Compound; Symmetry; Case; Method; Result
Sc2Te3(010) slab; C2/c; slab thickness = 18.3 Å; HSE06; "mean distance to the nearest neighbour 2.846 Å; distance between the film's outermost nuclei 16.73 Å; shortest distance between two atoms 2.719 Å"
BaCuSi(11-20) slab; P-6m2; slab thickness = 10.3 Å; r2SCAN; "mean distance to the nearest neighbour 2.647 Å; distance between the film's outermost nuclei 8.682 Å; shortest distance between two atoms 2.271 Å"
Ti2GaSi3(010) slab; Amm2; slab thickness = 3.6 Å; r2SCAN; "mean distance to the nearest neighbour 2.454 Å; distance between the film's outermost nuclei 4.788 Å; shortest distance between two atoms 2.331 Å"
MgSc3Ir2; -; slab cut parallel to the (110) plane, roughly 9 angstroms thick, using the ordered phase's crystallographic axes, outermost iridium atoms replaced by rhodium; PBEsol; "mean distance to the nearest neighbour 2.716 Å; height between the outermost atoms 6.870 Å; distance from a replaced site to the nearest atom of the rest of the film 2.598 Å"
V2Ru; -; slab cut parallel to the (0001) plane, approximately 13 Å thick, {111} in cubic notation, with niobium replacing the outermost vanadium; PBEsol; "mean distance to the nearest neighbour 2.530 Å; height between the outermost atoms 12.49 Å; distance from a replaced site to the nearest atom of the rest of the film 2.561 Å"
Hf4SnC2Se; P-6m2; (11-20) surface, 5.0 Å film; r2SCAN; "mean distance to the nearest neighbour 2.353 Å; distance between the film's outermost nuclei 4.202 Å; shortest distance between two atoms 2.154 Å"
2H-CdI2; P-3m1; nanosheet, number of layers: 4; r²SCAN+rVV10; "mean distance to the nearest neighbour 3.000 Å; height between the outermost atoms 24.11 Å; mean spacing of the layers 6.887 Å"
Ti3Ir(010) slab; Immm; slab thickness = 8.8 Å; r2SCAN; "mean distance to the nearest neighbour 2.602 Å; distance between the film's outermost nuclei 6.826 Å; shortest distance between two atoms 2.522 Å"
CaMgAu2(11-20) slab; R-3m; slab thickness = 7.0 Å; r2SCAN; "mean distance to the nearest neighbour 2.793 Å; distance between the film's outermost nuclei 5.189 Å; shortest distance between two atoms 2.675 Å"
Sc6SeS5(010) slab; C2/m; slab thickness = 5.5 Å; r2SCAN; "mean distance to the nearest neighbour 2.521 Å; distance between the film's outermost nuclei 3.788 Å; shortest distance between two atoms 2.414 Å"
ordered Zr0.5Ti0.5NiGe(11-20) slab; R3m; slab thickness = 6.0 Å; r2SCAN; "mean distance to the nearest neighbour 2.400 Å; distance between the film's outermost nuclei 4.188 Å; shortest distance between two atoms 2.346 Å"
Ta2C(10-10) slab; P-31m; slab thickness = 7.8 Å; r2SCAN; "mean distance to the nearest neighbour 2.113 Å; distance between the film's outermost nuclei 6.115 Å; shortest distance between two atoms 2.051 Å"
YNb2B6(10-10) slab; P6/mmm; slab thickness = 4.7 Å; r2SCAN; "mean distance to the nearest neighbour 2.014 Å; distance between the film's outermost nuclei 3.083 Å; shortest distance between two atoms 1.727 Å"
YFeO3 orthoferrite(001) slab; -; slab thickness = 7.7 Å; PBEsol; "mean distance to the nearest neighbour 1.967 Å; distance between the film's outermost nuclei 7.042 Å; shortest distance between two atoms 1.864 Å"
Ti2VMoC4; R3m; (11-20) surface, 7.5 Å film; r2SCAN; "mean distance to the nearest neighbour 2.011 Å; distance between the film's outermost nuclei 6.189 Å; shortest distance between two atoms 1.907 Å"
TaV3Ga2C2(11-20) slab; P3m1; slab thickness = 5.9 Å; r2SCAN; "mean distance to the nearest neighbour 2.127 Å; distance between the film's outermost nuclei 4.606 Å; shortest distance between two atoms 1.914 Å"